Simulation summary

Formula & Space group & Method & Remark & Formation energy [eV per atom] & experiment \\
\hline
trigonal Hf$_6$CN & P$\bar{3}$1c & GGA-PBEsol & - & -0.73 & - \\
cubic BaSrAgBi & F$\bar{4}$3m & GGA-PBEsol & - & -0.65 & - \\
rhombohedral Al$_3$GaSb$_3$As & R3m & r²SCAN & - & -0.31 & - \\
monoclinic cobalt ditelluride & C2/m & HSE & doubtful: it includes the strain energy of another functional's geometry & -0.16 & CoTe2 (Pnnm): formation enthalpy -19.5 kcal/mol (measured at 603-723 K, corrected to 298 K with estimated heat capacity change, emf cell) \\
monoclinic CuAgZnSiSe$_2$Te$_2$ & C2 & BEEF-vdW & - & -0.24 & - \\
tetragonal MgLaCuGa$_2$ & I$\bar{4}$m2 & OFR2 & doubtful: it includes the strain energy of another functional's geometry & -0.45 & - \\
trigonal In$_2$Al$_2$N$_3$P & P3m1 & r²SCAN & - & -0.54 & - \\
La2PdGa & P4/mmm & HSE & doubtful: it includes the strain energy of another functional's geometry & -0.74 & - \\